Computed values

With LAK on r2SCAN geometries, we obtain for a Zn atom (bonded to 3 O at 1.86 to 1.97 Å) in a-InGaZnO₄ at a low density of 5.24 g/cm³ (undefected host, quenched structure no. 8) (remark: such values missed their lab check; a learned potential made the glass) a quadrupole coupling C_Q of ⁶⁷Zn of 53.8 MHz.